Computed values

reaction [Ga(H₂O)₆]³⁺ + SO₃²⁻ ⇌ [Ga(SO₃)(H₂O)₅]⁺ + H₂O in aqueous solution, ligand, in any protonation state: sulfite | LC-ωPBE-D3(BJ)/SMD//B3LYP-D4 with no outer waters (remark: the same calculation in ωB97M-V/SMD missed its lab check; the method's mean absolute error on like measurements is 8.8 log units) | log10 K_assoc at T = 25 °C 27.1
ligand-exchange reaction [Cu(H₂O)₄]⁺ + C₂H₄N₄ → [Cu(C₂H₄N₄)(H₂O)₂]⁺ + 2 H₂O in aqueous solution, ligand, in any protonation state: 3-amino-1,2,4-triazole | ωB97M-V/SMD//B3LYP-D4 with 12 explicit outer waters (remark: this method missed its lab check; the method's mean absolute error on like measurements is 1.8 log units; a structure keeps a stray imaginary mode) | log10 K_assoc at T = 25 °C 5.9 | ΔrG° at 25 °C -33.6 kJ/mol
aqueous complex formation ([Zn(H₂O)₆]^2+ + H₂P₂O₇^2- = [Zn(H₂P₂O₇)(H₂O)₄] + 2 H₂O), ligand, in any protonation state: pyrophosphate | r²SCAN-D4/SMD//B3LYP-D4 with no outer waters (remark: the same calculation in ωB97M-V/SMD missed its lab check; the method's mean absolute error on like measurements is 8.8 log units) | log10 K_assoc at T = 25 °C 12.2
reaction of [Ru(H₂O)₆]³⁺ with CN⁻ in water to give [Ru(CN)(H₂O)₅]²⁺ and H₂O, ligand, in any protonation state: cyanide | r²SCAN-D4/SMD//B3LYP-D4 with no outer waters (remark: the same calculation in ωB97M-V/SMD missed its lab check; the method's mean absolute error on like measurements is 8.8 log units) | log10 K_assoc at T = 25 °C 31.4
the aqueous equilibrium [Fe(H2O)6]³⁺ + C2H3N3 ⇌ [Fe(C2H3N3)(H2O)5]³⁺ + H2O, ligand, in any protonation state: 1,2,3-triazole | r²SCAN-D4/SMD//B3LYP-D4 with no outer waters (remark: the same calculation in ωB97M-V/SMD missed its lab check; the method's mean absolute error on like measurements is 8.8 log units) | log10 K_assoc at T = 25 °C 1.3
reaction of [Ru(H₂O)₆]³⁺ with C₂H₂N₃⁻ in water to give [Ru(C₂H₃N₃)(OH)(H₂O)₄]²⁺ and H₂O, ligand, in any protonation state: 1,2,4-triazole | LC-ωPBE-D3(BJ)/SMD//B3LYP-D4 with no outer waters (remark: the same calculation in ωB97M-V/SMD missed its lab check; the method's mean absolute error on like measurements is 8.8 log units) | log10 K_assoc at T = 25 °C 30.8
aqueous equilibrium [Hf(H2O)8]⁴⁺ + F⁻ ⇌ [HfF(H2O)7]³⁺ + H2O | ωB97M-V/SMD//B3LYP-D4 with 12 explicit outer waters (remark: this method missed its lab check; the method's mean absolute error on like measurements is 1.8 log units) | log10 K_assoc at T = 25 °C 9.1 | ΔrG° at 25 °C -51.8 kJ/mol
reaction [Ni(C₂H₇NO)(H₂O)₄]²⁺ + C₂H₇NO ⇌ [Ni(C₂H₇NO)₂(H₂O)₂]²⁺ + 2 H₂O in aqueous solution, ligand, in any protonation state: ethanolamine | PBE0-D3(BJ)/SMD//B3LYP-D4 with no outer waters (remark: the same calculation in ωB97M-V/SMD missed its lab check; the method's mean absolute error on like measurements is 8.8 log units) | log10 K_assoc at T = 25 °C 6.7
reaction [MoF₄(H₂O)₂]⁻ + F⁻ ⇌ [MoF₅(H₂O)]²⁻ + H₂O in aqueous solution | LC-ωPBE-D3(BJ)/SMD//B3LYP-D4 with no outer waters (remark: the same calculation in ωB97M-V/SMD missed its lab check; the method's mean absolute error on like measurements is 8.8 log units) | log10 K_assoc at T = 25 °C 10.2
reaction of [Cu(H₂O)₆]²⁺ with CH₃O₃S⁻ in water to give [Cu(CH₃O₃S)(H₂O)₅]⁺ and H₂O, ligand, in any protonation state: methanesulfonate | ωB97M-V/C-PCM//B3LYP-D4 with no outer waters (remark: the same calculation in ωB97M-V/SMD missed its lab check) | log10 K_assoc at T = 25 °C 6.7
binding of the C₆H₅O₃⁻ anion to [Co(H₂O)₆]²⁺ yielding [Co(C₆H₅O₃)(H₂O)₄]⁺ + 2 H₂O in water, ligand, in any protonation state: maltolate | r²SCAN-D4/SMD//B3LYP-D4 with no outer waters (remark: the same calculation in ωB97M-V/SMD missed its lab check; the method's mean absolute error on like measurements is 8.8 log units) | log10 K_assoc at T = 25 °C 14.8
the aqueous equilibrium [Pd(H2O)4]²⁺ + C3H3N2⁻ ⇌ [Pd(C3H4N2)(OH)(H2O)2]⁺ + H2O, ligand, in any protonation state: imidazole | ωB97M-V/SMD//B3LYP-D4 with no outer waters (remark: this method missed its lab check; the method's mean absolute error on like measurements is 8.1 log units) | log10 K_assoc at T = 25 °C 30.7 | ΔrG° at 25 °C -175.0 kJ/mol
binding of the C₃H₃N₂⁻ anion to [Cd(H₂O)₇]²⁺ yielding [Cd(C₃H₄N₂)(OH)(H₂O)₄]⁺ + 2 H₂O in water, ligand, in any protonation state: imidazole | ωB97M-V/SMD//B3LYP-D4 with no outer waters (remark: this method missed its lab check; the method's mean absolute error on like measurements is 8.1 log units) | log10 K_assoc at T = 25 °C 11.5 | ΔrG° at 25 °C -65.9 kJ/mol
[Cu(HO₂)(H₂O)₄]⁺(aq) + HO₂⁻(aq) ⇌ [Cu(HO₂)₂(H₂O)₃](aq) + H₂O, ligand, in any protonation state: peroxide | PBE0-D3(BJ)/SMD//B3LYP-D4 with 12 explicit outer waters (remark: the same calculation in ωB97M-V/SMD missed its lab check; the method's mean absolute error on like measurements is 2.2 log units) | log10 K_assoc at T = 25 °C 3.6
[Cu(H₂O)₄]⁺(aq) + CH₃O₃S⁻(aq) ⇌ [Cu(CH₃O₃S)(H₂O)₃](aq) + H₂O, ligand, in any protonation state: methanesulfonate | LC-ωPBE-D3(BJ)/SMD//B3LYP-D4 with no outer waters (remark: the same calculation in ωB97M-V/SMD missed its lab check; the method's mean absolute error on like measurements is 8.8 log units) | log10 K_assoc at T = 25 °C 0.2
reaction of [Ga(NO₃)(H₂O)₅]²⁺ with NO₃⁻ in water to give [Ga(NO₃)₂(H₂O)₄]⁺ and H₂O, ligand, in any protonation state: nitrate | r²SCAN-D4/SMD//B3LYP-D4 with no outer waters (remark: the same calculation in ωB97M-V/SMD missed its lab check; the method's mean absolute error on like measurements is 8.8 log units) | log10 K_assoc at T = 25 °C 2.5
ligand-exchange reaction [Ag(H₂O)₅]⁺ + NH₂OH → [Ag(NH₂OH)(H₂O)₃]⁺ + 2 H₂O in aqueous solution, ligand, in any protonation state: hydroxylamine | ωB97M-V/C-PCM//B3LYP-D4 with no outer waters (remark: the same calculation in ωB97M-V/SMD missed its lab check; a structure keeps a stray imaginary mode) | log10 K_assoc at T = 25 °C 3.7
reaction [Pb(H₂O)₆]²⁺ + C₆H₅N₃ ⇌ [Pb(C₆H₅N₃)(H₂O)₄]²⁺ + 2 H₂O in aqueous solution, ligand, in any protonation state: benzotriazole | r²SCAN-D4/SMD//B3LYP-D4 with 12 explicit outer waters (remark: the same calculation in ωB97M-V/SMD missed its lab check; the method's mean absolute error on like measurements is 1.9 log units) | log10 K_assoc at T = 25 °C 0.6
reaction of [Pt(H₂O)₄]²⁺ with C₂H₃O₂⁻ in water to give [Pt(C₂H₃O₂)(H₂O)₃]⁺ and H₂O, ligand, in any protonation state: acetate | ωB97M-V/SMD//B3LYP-D4 with 12 explicit outer waters plus a DLPNO-CCSD(T) correction found without them (remark: the same calculation in ωB97M-V/SMD missed its lab check; the method's mean absolute error on like measurements is 2.3 log units) | log10 K_assoc at T = 25 °C 5.3
reaction of [Ru(H₂O)₆]³⁺ with NO₂⁻ in water to give [Ru(NO₂)(H₂O)₅]²⁺ and H₂O, ligand, in any protonation state: nitrite | r²SCAN-D4/SMD//B3LYP-D4 with no outer waters (remark: the same calculation in ωB97M-V/SMD missed its lab check; the method's mean absolute error on like measurements is 8.8 log units) | log10 K_assoc at T = 25 °C 21.7
complex formation equilibrium [Ru(H₂O)₆]³⁺ + C₂H₈N₂ ⇄ [Ru(C₂H₈N₂)(H₂O)₄]³⁺ + 2 H₂O in aqueous medium, ligand, in any protonation state: ethylenediamine | ωB97M-V/SMD//B3LYP-D4 with 12 explicit outer waters (remark: this method missed its lab check; the method's mean absolute error on like measurements is 1.8 log units; a structure keeps a stray imaginary mode) | log10 K_assoc at T = 25 °C 21.8 | ΔrG° at 25 °C -124.3 kJ/mol
the aqueous equilibrium [Zn(H2O)6]²⁺ + C4H2O4²⁻ ⇌ [Zn(C4H2O4)(H2O)5] + H2O, ligand, in any protonation state: maleate | ωB97M-V/C-PCM//B3LYP-D4 with no outer waters (remark: the same calculation in ωB97M-V/SMD missed its lab check) | log10 K_assoc at T = 25 °C 18.1
[Cu(H₂PO₄)(H₂O)₅]⁺(aq) + H₂PO₄⁻(aq) ⇌ [Cu(H₂PO₄)₂(H₂O)₄](aq) + H₂O, ligand, in any protonation state: phosphate | ωB97M-V/C-PCM//B3LYP-D4 with no outer waters (remark: the same calculation in ωB97M-V/SMD missed its lab check) | log10 K_assoc at T = 25 °C 11.4
aqueous complex formation ([Cd(H₂O)₇]^2+ + C₆H₄O₂^2- = [Cd(C₆H₄O₂)(H₂O)₃] + 4 H₂O), ligand, in any protonation state: catecholate | r²SCAN-D4/SMD//B3LYP-D4 with 12 explicit outer waters (remark: the same calculation in ωB97M-V/SMD missed its lab check; the method's mean absolute error on like measurements is 1.9 log units) | log10 K_assoc at T = 25 °C 10.7
the aqueous equilibrium [Cu(H2O)4]⁺ + C3H4N2 ⇌ [Cu(C3H4N2)(H2O)2]⁺ + 2 H2O, ligand, in any protonation state: imidazole | ωB97M-V/SMD//B3LYP-D4 with no outer waters (remark: this method missed its lab check; the method's mean absolute error on like measurements is 8.1 log units) | log10 K_assoc at T = 25 °C 7.1 | ΔrG° at 25 °C -40.8 kJ/mol
reaction [CrF(H₂O)₅]²⁺(aq) + F⁻(aq) ⇌ [CrF₂(H₂O)₄]⁺(aq) + H₂O | PBE0-D3(BJ)/SMD//B3LYP-D4 with no outer waters (remark: the same calculation in ωB97M-V/SMD missed its lab check; the method's mean absolute error on like measurements is 8.8 log units) | log10 K_assoc at T = 25 °C 21.0
[Ru(NH₃)₂(H₂O)₄]²⁺ + NH₃ ⇌ [Ru(NH₃)₃(H₂O)₃]²⁺ + H₂O in water | ωB97M-V/SMD//B3LYP-D4 with 12 explicit outer waters (remark: this method missed its lab check; the method's mean absolute error on like measurements is 1.8 log units) | log10 K_assoc at T = 25 °C 6.1 | ΔrG° at 25 °C -34.6 kJ/mol
aqueous equilibrium [Ni(SO4)(H2O)5] + SO4²⁻ ⇌ [Ni(SO4)2(H2O)4]²⁻ + H2O, ligand, in any protonation state: sulfate | PBE0-D3(BJ)/SMD//B3LYP-D4 with no outer waters (remark: the same calculation in ωB97M-V/SMD missed its lab check; the method's mean absolute error on like measurements is 8.8 log units) | log10 K_assoc at T = 25 °C 7.9
aqueous equilibrium [Cu(C3H2O4)(H2O)2]⁻ + C3H2O4²⁻ ⇌ [Cu(C3H2O4)2(H2O)]³⁻ + H2O, ligand, in any protonation state: malonate | PBE0-D3(BJ)/SMD//B3LYP-D4 with 12 explicit outer waters (remark: the same calculation in ωB97M-V/SMD missed its lab check; the method's mean absolute error on like measurements is 2.2 log units) | log10 K_assoc at T = 25 °C -2.8
[Co(H₂O₂)(O₂)(H₂O)₄]⁺(aq) + HO₂⁻(aq) ⇌ [Co(HO₂)(H₂O₂)(O₂)(H₂O)₃](aq) + H₂O, ligand, in any protonation state: peroxide | LC-ωPBE-D3(BJ)/SMD//B3LYP-D4 with no outer waters (remark: the same calculation in ωB97M-V/SMD missed its lab check; the method's mean absolute error on like measurements is 8.8 log units; a ligand is largely a radical, so the oxidation state is only formal) | log10 K_assoc at T = 25 °C 10.5
[CoF(H₂O)₅]⁺(aq) + F⁻(aq) ⇌ [CoF₂(H₂O)₄](aq) + H₂O | ωB97M-V/C-PCM//B3LYP-D4 with no outer waters (remark: the same calculation in ωB97M-V/SMD missed its lab check) | log10 K_assoc at T = 25 °C 11.3
reaction of [Al(H₂O)₆]³⁺ with CH₃O₃S⁻ in water to give [Al(CH₃O₃S)(H₂O)₅]²⁺ and H₂O, ligand, in any protonation state: methanesulfonate | PBE0-D3(BJ)/SMD//B3LYP-D4 with no outer waters (remark: the same calculation in ωB97M-V/SMD missed its lab check; the method's mean absolute error on like measurements is 8.8 log units) | log10 K_assoc at T = 25 °C 5.2